Simulation summary

trigonal tin monocarbide [P3m1] by r²SCAN => m_h* (harmonic average over directions) 0.232 m_e
BaPb2Te2Se [Immm], on the lattice of SrPb2Te2Se by GGA-PBEsol (remark: doubtful) => m_h* (harmonic average over directions) 0.192 m_e
RbAlSe2O8 [P-3m1], at 16 GPa by optB88-vdW (remark: doubtful) => m_h* (harmonic average over directions) 2.229 m_e
Ba2GeO4 [Ama2] by HLE16 (remark: doubtful) => m_h* (harmonic average over directions) 7.812 m_e